Task: estimate the HSE06 ΔSCF on r2SCAN geometries result for an O atom (neighbours Zn at 1.97 Å (which has 4 O), Zn at 2.11 Å (4 O), In at 2.18 Å (5 O), In at 2.26 Å (6 O); 2.54 Å from the defect) at interstitial H (charge -1; as H on metal; nearest metals Zn at 1.6 Å, In at 1.9 Å, Zn at 2.4 Å, Zn at 3.1 Å and Zn at 3.4 Å) in amorphous oxide of In and Zn in the atomic ratio 1:3 (remark: not checked against measurements; a learned potential made the glass; usually not the lowest form at this charge; without the cell's charged background, about 0.2 eV higher per unit of positive charge).
Answer: core-electron binding energy shift ΔCEBE of O 1s from the O mean in the defect-free film -0.82 eV

Task: estimate the r2SCAN result for a Zn atom (bonded to 4 O; 3.95 Å from the defect) at an O vacancy holding one H (charge -1; as H on metal; the missing O was bonded to 2 Ga and 1 Zn; nearest metals Ga at 1.4 Å, Zn at 1.9 Å, Ga at 2.3 Å, Ga at 3.0 Å and Zn at 3.4 Å) in amorphous InGaZnO4 (remark: such values missed their lab check; a learned potential made the glass; it may ionize in a larger cell; metals trap two of the electrons, and in HSE06 such forms are almost never as stable as charge +1).
Answer: ⁶⁷Zn quadrupole coupling constant (C_Q) 16.7 MHz and quadrupole asymmetry parameter η 0.74

Q: What does r2SCAN give for an O atom (bonded to 3 In and 1 Ga at 1.86 to 2.39 Å) in non-crystalline In–Ga–Zn oxide with [In]:[Ga]:[Zn] = 5:1:3 (quenched sample no. 6, free of defects) (remark: such values missed their lab check; a learned potential made the glass)?
A: The ¹⁷O NMR quadrupolar coupling parameter C_Q is 4.52 MHz and the quadrupole asymmetry parameter η is 0.66.

Task: estimate the r2SCAN+rVV10 result for a bilayer of GaSe-type Ga2SSe (Se-Ga-Ga-S from the bottom) on HfS2 sliding from AbC AccA to AbC BaaB stacking (sites labeled bottom to top, uppercase for anions and lowercase for cations, strained to the same lattice parameter) (remark: not checked against measurements).
Answer: interlayer binding energy (in AbC AccA stacking) 16.36 meV/Å², interlayer sliding barrier for sliding away from AbC AccA stacking 19.05 meV per unit cell, ΔE/A for sliding out of AbC AccA stacking 1.655 meV/Å^2 and sliding barrier height leaving AbC BaaB stacking 6.20 meV per unit cell

Task: estimate the r2SCAN result for the hydrogen-hydrogen pair (H_i–H_i) in o-hafnium oxide (space group Pca21, #29) (charge -2, C1 symmetry, atom: the defect's H with the longer distance to its nearest Hf, with 3 Hf, 1 H and 4 O as neighbours).
Answer: Einstein wavenumber ν̃_E in the stiffest direction with the remaining atoms held fixed 1619 cm⁻¹, second-highest vibrational wavenumber from the single-atom partial Hessian (all other atoms frozen) 1378 cm⁻¹ and ν̃_E (softest axis, all other atoms fixed) 1014 cm⁻¹

Q: What does RPBE//r2SCAN+rVV10 give for the etch step (*O)SiF3 + HCl(g) → *OH + SiClF3(g) (HCl breaking the last Si-O back bond; once the site has reacted with 2 HF) on amorphous SiO2 with an areal fluorine density of 4.1 atoms/nm² (Si center with bond distances of 1.56, 1.57 and 1.57 Å to F and 1.60 Å to O before reaction, 1.60 Å bond cleaved, 1.45 nm² simulation cell) (remark: r2SCAN+rVV10 missed its lab check on barriers; one patch of a glass that a learned potential made; one site of one small amorphous model; the surface is metastable, as it has a lower form)?
A: The activation energy from the adsorbed state is 1.76 eV, the transition-state energy relative to the separated reactants is 1.95 eV, the reverse barrier from the adsorbed products is 1.70 eV and the overall activation barrier including desorption (largest uphill energy difference from any state to a later one) is 1.95 eV.

Task: estimate the RPBE//rev-vdW-DF2 result for the reaction NiCl2* + Si* → NiCl* + SiCl* on Ni/Si-terminated NiSi(010) (axes b < a < c) (remark: the barrier may be too low, as DFT didn't follow the whole path).
Answer: reaction barrier referenced to the separately adsorbed reactants 0.33 eV

Task: estimate the r2SCAN result for ZrN (space group Fm-3m) (under a constant hydrostatic pressure of 4 GPa, in shear on (110) along [1-10], other stresses relaxed, stress and strain counted from the hydrostatic state).
Answer: volumetric strain at a shear strain of 1.4% 0.0 %, volumetric strain at a shear strain of 3.5% 0.2 %, volumetric strain at a shear strain of 7% 0.8 % and volumetric strain at a shear strain of 10.5% 1.7 %

Task: estimate the DD-PBE0 result for the chlorine-on-oxygen substitutional defect in amorphous indium-gallium-zinc oxide (In:Ga:Zn molar ratio of 2:1:1) (mean of the values at the individual sites) (remark: a learned potential made the glass; not checked against measurements; the sites that gave a value needn't be typical).
Answer: Fermi level, counted upwards from the conduction band minimum, at which the ion takes two electrons and parts into a neutral O vacancy and a distant ion (charge +1) 0.01 eV

Q: What does LDA on r2SCAN+rVV10 geometries give for a substrate-free Hf0.5Zr0.5O2 film with a thickness of 6 cation layers, cut parallel to the (001) plane of the polar Pca21 crystal (P along c, Hf and Zr in alternate planes, 1×2 periodicity, 2 OH⁻ on the positive polar surface and 2 H⁺ on the negative polar surface, doping 1 Zn_Hf and 1 V_O per 53 Å², dopant sites in the top cation layer of the positive polar surface) (remark: not checked against measurements; the doped film is only metastable; sensitive to the arrangement of H)?
A: The vacuum-level step change ΔΔE_vac (doped minus undoped, positive minus negative side of the polarisation) is 0.06 eV.

Task: estimate the r2SCAN on HSE06 geometries result for the vacancy-scandium pair (V_N–Sc_Ga) in wurtzite gallium nitride (space group P63mc, #186) (charge +2, spin 1/2, about Cs symmetry, nucleus: Ga with 4 N at 1.93 to 2.00 Å, 5.52 Å from the atom with the most spin, mean of 2 alike) (remark: rough, as it's sensitive to the k-mesh; the isotropic part lacks core polarization; in a test radical the isotropic part was over 25% off the all-electron value).
Answer: isotropic hf interaction constant a of ⁶⁹Ga 30.2 MHz and dipolar hyperfine coupling T(⁶⁹Ga) (A∥ = A_iso + 2T) 2.25 MHz

Q: What does r2SCAN+rVV10//rev-vdW-DF2 give for the reaction CCCCC* → CCC* + C2* on Al/Cu-terminated η2-CuAl(001) (axes b < c < a) (remark: the same calculation in rev-vdW-DF2 missed its lab check; the barrier may be far too high, as the path may not begin at the reactant's lowest pose)?
A: The activation energy (E_a) relative to the adsorbed reactant state is 1.50 eV.

Q: What does HSE06 give for a C-site vacancy close to the SiO2/4H-SiC interface, model 3 with SiO2 on both polar faces (1.2 Å from the SiO2/4H-SiC(0001) interface (Si face, interface 1), on the SiC side, site bonded to 4 Si) (remark: one site in one model; the defect moves or rebonds away from this site; this method missed its lab check)?
A: The isotropic hyperfine coupling constant A_iso of the 29Si nucleus with the most spin density, charge state +1 is -341.3 MHz.

Q: What does ωB97M-V//ωB97X-D3(BJ) give for the product complex of the gas-phase ligand exchange VCl4 + AlI3 → VCl3I + AlClI2 (doublet) (remark: not checked against measurements)?
A: The H(298 K) − ΣH(free reactants, 298 K) is -57.2 kJ mol⁻¹.

Task: estimate the r2SCAN+rVV10 result for the ligand transfer O* + PCl3 → O-PCl2* + Cl*, which hands Cl to a top Mg atom (originally bonded to 5 O) on clean (100) surface of MgO (surface unit cell of 1.41 nm²).
Answer: ZPE correction to the adsorption energy before reaction 0.02 eV and zero-point contribution to the reaction energy, referenced to the separated reactants and taken to the product 0.04 eV

Task: estimate the r2SCAN+rVV10//rev-vdW-DF2 result for the reaction OCHCC(O)O* → CHCC(O)O* + O* on Ir(100) (remark: the same calculation in rev-vdW-DF2 missed its lab check; the barrier may be too low, as DFT didn't follow the whole path).
Answer: activation energy (E_a) relative to the adsorbed reactant state 1.16 eV

Task: estimate the transition-state theory on r2SCAN+rVV10 result for the reaction Si-O + CH3OH → Si-OCH3 + H-O of one molecule with one Si-O bond in amorphous Zn2SiO4 (at one 1.66 Å bond picked for a low transition state and for a low product, with the attacked Si bonded to 4 O, and the leaving O to 1 Si and 2 Zn at angles of 125° and 130° to the bond) (remark: not checked against measurements; a learned potential made the glass; other bonds change too; the highest of 2 saddles; includes the molecule's move from another atom, where it may react more easily; no tunnelling or back reaction).
Answer: log10(A/s⁻¹) at 25 °C (ZPE term included in A) 13.2

Q: What does RPBE//r2SCAN+rVV10 give for the reaction B(CH3)3(g) → B(CH3)2* + CH3* (dissociative adsorption) at two bonded surface atoms (bare Ge and bare Ge) on hydrogen-passivated germanium (110) surface outside the reaction site (surface cell area 1.36 nm²) (remark: not checked against measurements)?
A: The pre-reaction adsorption energy, negative when bound is 0.25 eV and the reaction energy relative to the separated reactants is 0.01 eV.

Task: estimate the binary-encounter-Bethe (BEB) theory on Hartree-Fock orbitals with an ωB97M-V threshold result for gaseous In(NH2)(NHtBu)2 (name: amidobis(tert-butylamido)indium) (remark: not checked against measurements).
Answer: Maxwell-averaged electron ionisation rate coefficient ⟨σv⟩ at T_e = 2 eV 7.9e-16 m³/s, Maxwell-averaged electron ionisation rate coefficient ⟨σv⟩ at T_e = 3 eV 5.9e-15 m³/s, Maxwell-averaged electron ionisation rate coefficient ⟨σv⟩ at T_e = 5 eV 3.8e-14 m³/s and Maxwell-averaged electron ionisation rate coefficient ⟨σv⟩ at T_e = 10 eV 2.1e-13 m³/s

Task: estimate the r2SCAN on HSE06 geometries result for the germanium-aluminum pair (Ge_La–Al_La) in hexagonal lanthanum oxide (space group P-3m1, #164) (charge 0, spin 1/2, about C1 symmetry, nucleus: La with 7 O at 2.38 to 2.80 Å, 5.42 Å from the atom with the most spin) (remark: this charge is never the stable one; the isotropic part lacks core polarization).
Answer: ¹³⁹La Fermi contact hyperfine coupling 21.5 MHz and b(¹³⁹La) (A∥ = a_iso + 2b) 2.77 MHz

Task: estimate the HSE06 on r2SCAN geometries result for an O atom (bonded to 2 In and 1 Ga; 3.01 Å from the defect) at an O vacancy with one H 3.5 Å away (charge -1; as H on metal; the missing O was bonded to 1 Ga and 3 Zn; the metals nearest to the vacant site are Zn at 1.5 Å, Ga at 1.7 Å, Zn at 2.0 Å, In at 3.3 Å and Ga at 3.5 Å) in non-crystalline In–Ga–Zn oxide with [In]:[Ga]:[Zn] = 3:2:1 (remark: such values missed their lab check; a learned potential made the glass; metals trap two of the electrons, and in HSE06 such forms are almost never as stable as charge +1).
Answer: ¹⁷O NMR quadrupolar coupling parameter C_Q 5.46 MHz

Task: estimate the B3LYP-D4/C-PCM result for the second intermediate in the aqueous oxidation of the Ge-Si bond of GeH2F-SiH3 (a cluster model of SiGe) by HO2⁻ (3 further explicit waters, etchant at 1 mol/L, multistep oxidation; at this point: with the bond whole).
Answer: r(Ge–Si_leaving) 2.697 Å

Q: What does CCSD(T)//ωB97X-D3(BJ) give for the gas-phase dissociative ionization e⁻ + SbCl3(OMe2) → SbCl3 + Me2O⁺ + 2 e⁻ (remark: not checked against measurements)?
A: The thermochemical threshold E_th(0 K) is 10.31 eV.

Q: What does RPBE on rescaled r2SCAN geometries give for a free-standing 2.95 nm thick (001) film of niobium arsenide (NbAs) (space group I41md, #109) (20-atomic-layer slab, asymmetrically terminated, topmost layer Nb)?
A: The electronic density of states at the Fermi energy, N(E_F) is 0.276 states/(eV atom).

Q: What does PBEsol give for a cluster of 5 Pd atoms on a single layer of 1T-SnS2 (lowest total energy among the structures sampled, no cluster-surface reaction) (remark: the same calculation in r2SCAN+rVV10 missed its lab check; rests on an intact structure that is metastable against reacting with the surface; a cluster reacted with the surface in this method; the flat form isn't level)?
A: The cluster binding energy per atom vs. separated adatoms on the surface (positive = bound) is -0.26 eV, the ΔE for detaching one adatom to infinite separation on the surface is -0.19 eV, the formation energy per metal atom (reference: bulk metal) is 0.83 eV, the E_b/n relative to isolated gas-phase atoms (positive = bound) is 3.62 eV and the ΔE of fission into supported clusters of size 3 and 2 is 0.20 eV.

Q: What does r2SCAN give for an O atom (bonded to 1 Ga and 3 Zn; 3.15 Å from the defect) at an O vacancy (charge 0; the missing O was bonded to 4 Zn; nearest metals Zn at 1.6 Å, Zn at 1.7 Å, Zn at 1.9 Å, Zn at 2.4 Å and Zn at 3.1 Å) in amorphous Ga-Zn oxide (Ga:Zn = 1:5) (remark: not checked against measurements; a learned potential made the glass; with the core hole its sign may differ)?
A: The O 1s binding energy shift without final-state effects, relative to the O average in the defect-free film is -0.10 eV and the O 1s BE shift (initial state only, same atom, defective minus pristine) is -0.32 eV.

Task: estimate the rev-vdW-DF2 result for AlI adsorbed on Al/Ir-terminated IrAl(110) precovered with 7.8 Cl per nm² (1.02 nm² cell) (remark: the layer rearranges into a higher form than its reference, and a lower one may exist).
Answer: net Bader charge of the adsorbate 1.46 e, Δφ on adsorption 0.35 eV and ω_max of the adsorbate (harmonic) 387 cm⁻¹

Q: What does optB88-vdW on rev-vdW-DF2 geometries give for an ordered monolayer of the thiol C10H5F17S (R-SH → RS* + ½ H2, R = 1H,1H,2H,2H-perfluorodecyl) on (111) face of bare nickel (surface density 3.21 molecules per nm², 1 in each cell) (remark: this kind of calculation missed its lab check; such changes were mostly too negative; noisy by about 0.05 eV)?
A: The ΔΦ is -0.01 eV.

Q: What does HISS give for a Ge dangling bond (backed by three O) with added F near the interface of GeO2 on Ge(001) (3.6 Å into the amorphous GeO2 from interface 2) (remark: one site in one model; shallow levels aren't counted; a lower structure may be missing)?
A: The equilibrium charge state for any Fermi level position in the Ge gap is 0.00 e.

Task: estimate the r2SCAN+rVV10 on rescaled r2SCAN geometries result for O trapped at a vacancy of Pt in platinum dialuminide (PtAl2) (space group Fm-3m, #225) (nearest neighbors of O: 3 Al) (remark: not checked against measurements; the lowest interstitial has a host atom off its site, which may take a high barrier to reach; in the undisturbed crystal it would dissolve less, bind to vacancies more strongly and perhaps move faster).
Answer: interstitial O–vacancy binding energy without zero-point correction (positive = attractive) 1.75 eV and energy released when the vacancy captures an interstitial O atom (positive if exothermic, with r²SCAN zero-point correction) 1.76 eV

Q: What does r2SCAN on r2SCAN+rVV10 geometries give for intact adsorbed HfI4 on bare Co(0001) (coverage 1.19 per nm²)?
A: The work function of the adsorbate-covered surface is 4.08 eV.

Q: What does RPBE//rev-vdW-DF2 give for AlHI adspecies on the Al termination of Ni2Al3(10-11) (remark: the same calculation in rev-vdW-DF2 missed its lab check)?
A: The formation energy using bulk aluminum and the gas-phase HI molecule as references is -1.83 eV.